{"formula": "monoclinic AlCa3Ga2NbO14Si2", "sg": "C2, no. 5", "case": "+0.5% uniaxial strain along [100]", "xc": "GGA-PBEsol", "energy relative to the unstrained cell [meV/atom]": 0.102, "uniaxial stress, positive in tension [GPa]": 0.551}
{"formula": "rock-salt caesium fluoride", "sg": "Fm-3m, no. 225", "case": "+0.75% biaxial strain in the (001) plane", "xc": "r²SCAN", "theoretical smallest direct gap [eV]": 6.166}